DFT results

When SrNiCo2F8 (space group P2/m, #10) is calculated with r²SCAN+U, the elastic stiffness constant C46 is 13.9 GPa.
When Al2GeBr8 (space group C2/m, #12) is calculated with r²SCAN+rVV10, the average Bader charge of Al is 2.36 e, the average Bader charge of Ge is 1.02 e and the average Bader charge of Br is -0.72 e.
We ran r²SCAN+U on FeZrF6 (space group P-1) and found that its DOS effective mass m_d* of the conduction band is 11 m_e, its effective density of states at the conduction band edge at 300 K is 9.5e+20 per cm³, its spacing of the two lowest conduction bands in the spin channel of the CBM is 0.01 eV, its hole effective mass m_p* is 32 m_e, its m_dh* is 23 m_e and its VB effective density of states at 300 K is 2.8e+21 per cm³.
When MgIr2Si (space group P4/mmm, #123) is calculated with DFT (r2SCAN), the minimum Ir–Si interatomic distance is 2.49 Å and the minimum Mg–Ir interatomic distance is 2.80 Å.
When Ba3Zr2S7 (space group P42/mnm) is calculated with r²SCAN+rVV10, the average Bader charge of Ba is 1.53 e, the average Bader charge of Zr is 2.20 e and the average Bader charge of S is -1.28 e.
We ran DFT (r2SCAN) on V6GaP (space group Pm-3, #200) and found that its electric field gradient (EFG) V_zz at vanadium nuclei is -2.21 ×10²¹ V/m², its V quadrupolar asymmetry parameter η_Q is 0.92, its V NQCC (absolute value) is 2.78 MHz, its V NQR frequency ν_NQR (highest line) is 0.541 MHz, its electric field gradient (EFG) V_zz at gallium nuclei is 0.00 ×10²¹ V/m² and its electric field gradient (EFG) V_zz at phosphorus nuclei is 0.00 ×10²¹ V/m².
We ran DFT (r2SCAN) on Zr10RhSb5 (space group I422) and found that its optical reflectivity R at 450 nm is 41 %, its optical reflectivity R at 550 nm is 44 %, its optical reflectivity R at 633 nm is 52 % and its optical reflectivity R at 650 nm is 54 %.
We ran DFT (r2SCAN) on Y4Zr2In3N3 (space group C2/c, #15) and found that its average Bader charge of Y is 1.62 e, its average Bader charge of Zr is 1.50 e, its average Bader charge of In is -1.15 e and its average Bader charge of N is -2.02 e.
We ran DFT (r2SCAN) on ordered CaIn0.8Ga0.2 (space group P4/mmm, #123) and found that its CIE L* is 82, its color coordinate a* is 9, its b* is 4 and its C*_ab is 10.
When Au3In2Sn (space group Immm, #71) is calculated with DFT (r2SCAN), the D(E_F) is 0.36 per eV per atom.
When Tl2SrNpBr8 (space group P2/m) is calculated with r²SCAN+rVV10, the energy above the convex hull is 88 meV/atom, the cohesive energy per atom is 3.50 eV per atom and the density ρ is 5.01 g cm⁻³.
When LaFeSn3 (space group I4mm, #107) is calculated with DFT (r2SCAN), the La local moment is -0.14 μ_B and the Fe local moment is 2.10 μ_B.
We ran DFT (r2SCAN) on indium tantalate (space group Pnc2, #30) and found that its inverse volume compressibility is 181 GPa. Experiment gives InTaO4 (wolframite, P2/c) a bulk modulus of 179 GPa.
We ran r²SCAN+rVV10 on RbLuZnS3 (space group Cmcm, #63) and found that its shear modulus G is 23.1 GPa, its Young's modulus is 56.9 GPa, its negative ratio of transverse to axial strain is 0.23, its density ρ is 4.80 g cm⁻³, its inverse volume compressibility is 33.4 GPa and its elastic anisotropy (universal index) is 1.9.
When V6AlGe (space group Pm-3, #200) is calculated with DFT (r2SCAN), the free-carrier plasma frequency is 3.34 eV, the RMS Fermi velocity is 2.34 ×10⁵ m/s, the electrical resistivity times electron MFP is 11.1 ×10⁻¹⁶ Ω m² and the spin polarization of the current is -39 %.
We ran DFT (r2SCAN) on RaEuZr2O6 (space group P4/mmm, #123) and found that its absolute local spin moment on Eu including SOC is 6.83 μ_B and its net spin magnetic moment including spin–orbit interaction is 6.97 μB per formula unit.